DFT results

[PBEsol+D3(BJ)] KNa2Au3AsP (R3m, #160) (remark: doubtful: it includes the strain energy of another functional's geometry): energy of mixing ΔE_mix (reference states: KNa2Au3As2 and KNa2Au3P2, both in space group R-3m) = 0.833 meV per atom